Q: What does r²SCAN give for AgAuZn (space group Imm2)?
A: The field gradient Vzz (Au) is 6.58 ×10²¹ V/m², the field gradient's asymmetry (Au) is 0.15, the quadrupole coupling size (Au) is 87.1 MHz and the highest NQR line (Au) is 43.7 MHz.